Computed values

Within HSE, BaOs₂O₆ (P3̄1m) is found to have a calculated minimum direct band gap of 2.34 eV.
Within HSE, NaTlIn2Br8 (R32) is found to have a calculated minimum direct band gap of 4.13 eV, a bandgap calculated with spin–orbit coupling (SOC) of 3.94 eV and a calculated minimum direct band gap with spin-orbit coupling of 3.98 eV.